Computed values

rs-Al0.75Sc0.25N doped with 4.17 cation% Mg and 4.17 anion% O, stress-free, one quasi-random Al34Sc12Mg2N46O2 cell; r²SCAN+rVV10; effective CN of O: 5.7; d_mean(O), bond length: 2.138 Å; effective CN of N: 5.8; d_mean(N), bond length: 2.076 Å
Sc-substituted polar orthorhombic Hf0.5Zr0.5O2 with Sc on 12.5% of cation sites and 3.12% of the O sites vacant to compensate it, (001) film at +2% biaxial strain, one quasi-random Hf14Zr14Sc4O62 cell; r²SCAN+rVV10; effective CN of O: 3.3; d_mean(O), bond length: 2.143 Å
monoclinic (P21/c) Hf0.5Zr0.5O2 with La on 6.25% of the cation sites, compensating vacancies on 1.56% of the O sites and uncompensated vacancies on 1.56% of the O sites, stress-free, one quasi-random Hf15Zr15La2O62 cell; r²SCAN+rVV10; effective CN of O: 3.4; d_mean(O), bond length: 2.139 Å
La-substituted polar orthorhombic Hf0.5Zr0.5O2 with La on 6.25% of cation sites and 1.56% of the O sites vacant to compensate it, (111) film at +2% biaxial strain, one quasi-random Hf15Zr15La2O63 cell; r²SCAN+rVV10; effective CN of O: 3.3; d_mean(O), bond length: 2.151 Å
Hf0.5Zr0.5O2 doped with 6.25% W (cation-site basis) in the polar orthorhombic Pca2_1 phase, with 3.12% cation vacancies (cation-site basis) as charge compensation, stress-free, one quasi-random Zr15Hf14W2O64 cell; r²SCAN+rVV10; effective CN of O: 3.2; d_mean(O), bond length: 2.112 Å
polar orthorhombic (space group No. 29) ZrO2 co-substituted with La (6.25% of cation sites) and Ge (3.12% of cation sites) plus compensating O-site vacancies (1.56% of O sites), stress-free, one quasi-random Zr29La2GeO63 cell; r²SCAN+rVV10; effective CN of O: 3.2; d_mean(O), bond length: 2.126 Å
polar orthorhombic (Pca21) HfO2 with Gd on 6.25% of the cation sites, Ti on 3.12% of the cation sites and compensating vacancies on 1.56% of the O sites, stress-free, one quasi-random Hf29Gd2TiO63 cell; r²SCAN+rVV10; effective CN of O: 3.4; d_mean(O), bond length: 2.129 Å
polar orthorhombic (Pca21) Hf0.5Zr0.5O2 with Ca on 3.12% of the cation sites and compensating vacancies on 1.56% of the O sites, (001) film at -3% biaxial strain, one quasi-random Zr16Hf15CaO63 cell; r²SCAN+rVV10; effective CN of O: 3.4; d_mean(O), bond length: 2.112 Å
Lu,Ta-codoped polar orthorhombic HfO2 (Pca2₁) with 3.12% Lu and 3.12% Ta on the cation sites, stress-free, one quasi-random Hf30LuTaO64 cell; r²SCAN+rVV10; effective CN of O: 3.4; d_mean(O), bond length: 2.129 Å
P42/nmc tetragonal ZrO2 containing 6.25% scandium and 6.25% tantalum on the metal sites, stress-free, one quasi-random Zr28Sc2Ta2O64 cell; r²SCAN+rVV10; effective CN of O: 3.2; d_mean(O), bond length: 2.138 Å
antipolar o-Hf0.5Zr0.5O2 (Pbca) doped with 6.25 cat.% Gd and with F on 3.12% of the anion sites, stress-free, one quasi-random Hf15Zr15Gd2O62F2 cell; r²SCAN+rVV10; effective CN of O: 3.4; d_mean(O), bond length: 2.145 Å; effective CN of F: 3.0; d_mean(F), bond length: 2.215 Å
In,Nb co-doped antipolar orthorhombic Pbca ZrO2 with 3.12% In and 3.12% Nb on the cation sites, stress-free, one quasi-random Zr30InNbO64 cell; r²SCAN+rVV10; effective CN of O: 3.4; d_mean(O), bond length: 2.144 Å